## Ba4RhAs (P-1)
optPBE-vdW results
density of states within about 0.4 eV of the Fermi level: 0.705 states/eV per atom

## BaSi2-type BaGe2, Ba-site La (9-fold site), 1 in 16
PET-OMat-S (machine-learned potential) results
substitution energy: -0.1 eV

## Co6Ti5Sc (C2/m), Ti-site Hf (site 2 of 3), 1 in 10
r²SCAN results
remark: doubtful: two programs disagree under PBEsol
net spin moment of the cell: 9.263 μB

## RhRuSr2Si2 (P-4m2)
LDA results
formation energy: -0.7 eV/atom